The reaction Al* + F* + SiI4(g) → AlI* + SiFI3(g) at the added Al atom (originally bonded to 5 F) on α-AlF3 (01-12) surface with one additional AlF3 unit on it (cell area 1.92 nm²) was studied in RPBE//r2SCAN+rVV10 (remark: not checked against measurements), where its reaction energy of the ligand's uptake equals -0.01 eV.
Within ωB97M-V//r2SCAN+rVV10, the reaction Hf* + PMe3(g) → Hf(PMe3)* at a top Hf atom (originally bonded to 6 F) on amorphous HfF4 model (cell area 1.39 nm²) (remark: not checked against measurements; one site of one small amorphous model) is found to have a reaction energy of the ligand's uptake of -1.54 eV.
The reaction Hf* + CH3COOH(g) → Hf(CH3COO)* + H* (on O) at a top Hf atom (originally bonded to 6 O) on pristine monoclinic HfO2(-111) (cell area 1.31 nm²) was studied in r2SCAN+rVV10 (remark: not checked against measurements), where its reaction energy of the ligand's uptake equals -3.00 eV.
The reaction Al(hfac)* + F* + Hhfac(g) → Al(hfac)2* + HF(g) at a top Al atom (originally bonded to 2 O and 2 F) on a-Al2O3 with an areal fluorine density of 7.2×10¹⁴ cm⁻² (cell area 1.11 nm²) was studied in HSE06-D3(BJ)//r2SCAN+rVV10 (remark: not checked against measurements; a state may be metastable; crowded by its periodic images; one patch of a glass that a learned potential made; the surface is metastable, as it has a lower form), where its reaction energy of the ligand's uptake equals 0.01 eV.